crystal; symmetry; case; functional; remark; result
cubic CoSi; P213; Mn at the Si position; r2SCAN meta-GGA; -; "relaxation volume V_rel calculated with a supercell of 216 lattice sites 4.7 Å3; minimum interatomic distance between the defect atom and Co 2.40 angstrom; QTAIM charge of the Mn defect atom 0.68 e; μ_Mn of the defect atom (local, > 0 if aligned with the cell moment) 3.46 Bohr magnetons"
α-MoSi2; I4/mmm; Ir on Mo's site; RPBE; not checked against measurements; "relaxation volume -0.2 Å3; biaxial strain coefficient of the formation energy, (001) plane, tensile strain positive -40 meV/%; dE_f/dε (uniaxial stress ∥ [100], tensile ε > 0) -15 meV/%"
diamond (C); -; Au on a lattice site, minimum-energy configuration at every charge state; r2SCAN meta-GGA; the spin is unsure; "defect relaxation volume in charge state -1 at E_F = E_VBM 16.4 Å3; V_rel (q = -1, E_F = CBM) 15.6 Å3; ∂E^f/∂ε_biax, (001) plane, tensile ε > 0, q = -1, E_F = VBM -823 meV/%; strain derivative of the defect formation energy for uniaxial stress along [110] (tensile strain positive), charge state -1, E_F at the VBM, minimum over defect orientations -434 meV/%; strain coefficient of the formation energy (tension positive) for uniaxial loading along [110] with free lateral relaxation, most positive over orientations, charge -1, Fermi level at E_V -378 meV/%"
diamond cubic Si; Fd-3m; Sn on a lattice site complexed with interstitial C, minimum-energy configuration at every charge state; DD-r²SCAN; -; "defect relaxation volume in charge state +1 at E_F = E_VBM 20.5 Å3; V_rel (q = +1, E_F = CBM) 17.7 Å3; minimum dE_f/dε over defect orientations for biaxial tensile strain in the (001) plane, q = +1, E_F at the VBM -239 meV/%; upper bound over defect orientations of the formation energy change per unit tensile biaxial strain in the (001) plane, charge +1, Fermi level at VBM -2 meV/%; strain derivative of the defect formation energy for uniaxial stress along [110] (tensile strain positive), charge state +1, E_F at the VBM, minimum over defect orientations -148 meV/%; strain coefficient of the formation energy (tension positive) for uniaxial loading along [110] with free lateral relaxation, most positive over orientations, charge +1, Fermi level at E_V 61 meV/%"
orthorhombic TiSi2; Cmcm; O at a vacancy trap on the Ti sublattice, O in 3-fold Si coordination; r2SCAN meta-GGA; rough, from a coarse k-mesh; relaxation volume 1.7 Å3
monoclinic HfZrO4; Pc; W at the Hf position complexed with a Hf monovacancy, ordered phase of the alloy, minimum-energy defect configuration at each q; DD-r²SCAN; not checked against measurements; "defect relaxation volume in charge state -2 at E_F = E_VBM 3.5 Å3; V_rel (q = -2, E_F = CBM) -0.9 Å3; ∂E^f/∂ε_biax, (001) plane, tensile ε > 0, q = -2, E_F = VBM -30 meV/%; ∂E_form/∂ε for [100] uniaxial loading with free lateral relaxation, tensile strain positive, charge -2, Fermi energy at the VBM 16 meV/%"
orthorhombic NiSi; Pnma; Cr at the Si position; r2SCAN meta-GGA; -; "relaxation volume V_rel calculated with a supercell of 192 lattice sites 2.7 Å3; minimum interatomic distance between the defect atom and Ni 2.41 angstrom; Cr defect-atom offset from the site center, Δr 0.27 angstrom; QTAIM charge of the Cr defect atom 0.84 e; μ_Cr of the defect atom (local, > 0 if aligned with the cell moment) 3.34 Bohr magnetons"
InGaZnO4; P2/m; Sn on Ga's site next to a vacancy of Zn, with its cations ordered, in its lowest form at each charge; r2SCAN meta-GGA; not checked against measurements; "defect relaxation volume in charge state -1 at E_F = E_VBM 5.8 Å3; V_rel (q = -1, E_F = CBM) 2.7 Å3; ∂E^f/∂ε_biax, (001) plane, tensile ε > 0, q = -1, E_F = VBM -136 meV/%; ∂E_form/∂ε for [100] uniaxial loading with free lateral relaxation, tensile strain positive, charge -1, Fermi energy at the VBM -42 meV/%"
α-Ti; P63/mmc; Re on Ti's site next to a vacancy of Ti, in the lowest form on its migration path; r2SCAN meta-GGA; "a rival form or path lies close; the same calculation in PBEsol missed its lab check"; relaxation volume -11.8 Å3
orthorhombic HfO2; Pca21; Mg at the Hf position complexed with interstitial H, minimum-energy configuration at every charge state; HSE06 hybrid DFT; "the pair may not be bound; not checked against measurements"; "defect relaxation volume in charge state -3 at E_F = E_VBM 6.5 Å3; V_rel (q = -3, E_F = CBM) 2.3 Å3; ∂E^f/∂ε_biax, (001) plane, tensile ε > 0, q = -3, E_F = VBM -59 meV/%; ∂E_form/∂ε for [100] uniaxial loading with free lateral relaxation, tensile strain positive, charge -3, Fermi energy at the VBM 51 meV/%"
tetragonal CuAl2; I4/mcm; Ta at the Cu position; r2SCAN meta-GGA; -; "relaxation volume V_rel calculated with a supercell of 192 lattice sites 15.7 Å3; minimum interatomic distance between the defect atom and Cu 2.48 angstrom; QTAIM charge of the Ta defect atom -1.37 e"
alpha-quartz SiO2; P3221; P on O's site, in its lowest form at each charge; DD-r²SCAN; not checked against measurements; relaxation volume ΔV_rel of the 0 charge state 26.4 Å3